compound, symmetry, system, functional, result
Mg4V2O9, P-3c1, -, r2SCAN+U, density 3.83 g/cm³; energy above competing phases 66 meV/atom
lanthanum mononitride (LaN), I4mm, -, DFT-HSE06, theoretical least direct gap 0.92 eV; theoretical band gap with spin-orbit coupling 0.81 eV
Mg4HgS5, Cmc21, -, DFT-HSE06, formation energy -1.31 eV/atom
Sr5CaAl2O8F2, Fmm2, -, DFT-HSE06, theoretical band gap 6.00 eV
(010) Mn2Sb3O6Cl surface, P2/c, -, the study of adsorption in HSE06 (starting from r2SCAN's structures), adsorption energy of CO by HSE06 0.00 eV
(001) HfTe4 surface, P21/m, -, DFT-r2SCAN, ionization energy 4.60 eV
Al2Sn(BO3)2F2, I41/amd, H in an interstitial position (H(i)), "the study of a defect (r2SCAN, against HSE06's band edges)", "defect's formation energy in mid-gap, under the growth that favours it 2.01 eV"
Hg2BeTe3, Cmc21, -, DFT-HSE06, theoretical least direct gap 1.16 eV; theoretical band gap with spin-orbit coupling 0.86 eV
LuScSiO5, C2/c, -, DFT-r2SCAN, bulk modulus 128 GPa
(301) MnPt8 surface, I4/mmm, -, DFT-r2SCAN, work function 5.48 eV
(10-12) Ti5Sb3 surface, P63/mcm, -, DFT-r2SCAN, surface energy 1.01 J/m2
SrWN3, P21/c, -, DFT-r2SCAN, volume 14.9 Å³/atom
Zr24W7ReN48, Cm, -, DFT-r2SCAN, bulk modulus 187 GPa
ZrTiAs2, P4/mmm, -, DFT-r2SCAN, shear modulus 68 GPa; Young's modulus 170 GPa
NiIn3, Pnma, -, r2SCAN+rVV10, formation energy -0.11 eV/atom
CsFeSiO4, Pna21, -, r2SCAN+U, volume 17.4 Å³/atom